Simulation summary

## AcBLi2S3Se (Cm)
PBEsol+SOC results
remark: doubtful: it includes the strain energy of another functional's geometry
energy of mixing from Li2AcBS4 and Li2AcBSe4 in the I-42m structure: 2.855 meV/atom

## AcBLi2S2Se2 (Fmm2)
HSE06 hybrid DFT results
remark: doubtful: it includes the strain energy of another functional's geometry
energy of mixing from Li2AcBS4 and Li2AcBSe4 in the I-42m structure: 2.310 meV/atom